Crystal; Space group; System; Method; Result
GaAl₂As₃; Cc; neutral vacant Ga site (Va_Ga), in the gallium-rich limit; DFT (r2SCAN); defect formation energy 4.16 eV
CdTi₄N₃; P6₃/mmc; -; DFT (LDA); net magnetization 0.00 μB per atom